DFT results

| compound | symmetry | theory | calculated band gap [eV] |
|---|---|---|---|
| Ga$_5$InP$_2$As$_4$ | Pm, monoclinic | HSE | 1.45 |